cubic NbN [No. 225], P = 1.5 GPa | WC | density of states within about 0.2 eV of the Fermi energy: 0.469 states/eV per atom
rhombohedral MgZn₄Se₃Te₂ [No. 160] | DFT (PBEsol) | hole effective mass (harmonic mean over directions): 0.308 mₑ